{"compound": "an S vacancy with added H near the interface of amorphous HfO2 on monolayer MoS2", "system": "1.5 Å into the monolayer MoS2 from interface 1", "method": "r2SCAN+rVV10", "remark": "one site in one model; a nearby site is lower; a lower state of another sort isn't counted; a broken-symmetry spin state; the passivant doesn't stay bonded at the defect; its depth differs with its charge; not checked against measurements", "binding energy (positive if bound) relative to interstitial H 0.2 Å into the amorphous HfO2 (Fermi level at the CBM of monolayer MoS2) [eV]": 0.31}